According to optB88-vdW, the (100) surface of RbZnInAs2 in C2/m (20.2 Å film) has a valence band maximum below the vacuum level of 3.96 eV.

At the HSE06 hybrid DFT level, the (101) surface of Rb2TeO2F4 in I4/m (15.3 Å film) shows a valence band maximum below the vacuum level of 7.56 eV.

At the HISS level, the (100) surface of Hg2ZnS3 in Cmc21 (6.0 Å film) shows a valence band maximum below the vacuum level of 6.71 eV.

According to r2SCAN meta-GGA, the (010) surface of SrSiO3 in Pna21 (16.9 Å film) has a valence band maximum below the vacuum level of 5.68 eV.

At the HSE12+SOC level, the ordered Mg0.4Zn0.6S0.8Te0.2(11-20) surface in R3m (3.9 Å slab) shows a valence band maximum below the vacuum level of 6.56 eV.

According to HSE06+D3(BJ), a sheet of In2Ga4Te3Se3 in Cm (1 layer) (remark: doubtful) has a valence band maximum below the vacuum level of 5.81 eV.

According to vdW-DF-cx, a sheet of TlCl2Br in Cm (1 layer thick) (remark: doubtful) has a valence band maximum below the vacuum level of 7.42 eV.

At the HSE06 hybrid DFT level, a (11-20) film of ordered Cs0.8K0.2H (≈9-Å-thick layer with the outermost Cs substituted by Li, indices in the ordered crystal's lattice basis) shows a valence band maximum below the vacuum level of 4.62 eV.

According to HISS, a sheet of ScTeI in Pmmn (thickness of 3 layers) has a valence band maximum below the vacuum level of 5.92 eV.

According to r2SCAN meta-GGA, a sheet of ditin trioxide in R-3 (thickness of 2 layers) has a valence band maximum below the vacuum level of 5.59 eV.

According to r2SCAN meta-GGA, the MnOF2(010) surface in P2_1/c (4.9 Å slab) has a valence band maximum below the vacuum level of 6.31 eV.

At the HISS level, the (11-20) surface of LaScO3 in P-6m2 (8.9 Å film) shows a valence band maximum below the vacuum level of 6.08 eV.

At the BLYP level, the (111) surface of Tl2ReCl6 in Fm-3m (11.2 Å film) (remark: not the ground state) shows a valence band maximum below the vacuum level of 5.19 eV.

According to rev-vdW-DF2, a sheet of ZrTiS4 in P2/m (1 layer) has a valence band maximum below the vacuum level of 6.24 eV.

According to HISS+SOC, a sheet of uranium difluoride dioxide in R-3m (1 layer thick) has a valence band maximum below the vacuum level of 11.10 eV.

According to r2SCAN+D3(BJ)-ATM, the LaZrSbO6(11-20) surface in P312 (8.1 Å slab) has a valence band maximum below the vacuum level of 6.90 eV.